Calculated properties

An H atom (neighbours Ga at 1.58 Å (which has 3 O); nearest O at 2.61 and 2.85 Å) at an O vacancy holding one H (charge +1; as H on metal; the missing O was bonded to 2 Ga and 1 Zn; nearest metals Ga at 1.8 Å, Ga at 2.1 Å, Zn at 2.7 Å, In at 3.6 Å and In at 3.9 Å) in reduced-density amorphous InGaZnO4 (ρ = 5.24 g cm⁻³) was studied in HSE06 on r²SCAN geometries (remark: such values missed their lab check, which had only other elements; a learned potential made the glass), where its ²H quadrupolar coupling constant (C_Q) equals 0.084 MHz and its EFG asymmetry parameter η equals 0.06.